First-principles data

We ran DFT (PBE) on rhombohedral MoRe3S4Te4 in No. 160 ((0001) biaxial strain, ε = -3%) and found that its strain component in the direction normal to (0001) is 2.582 %.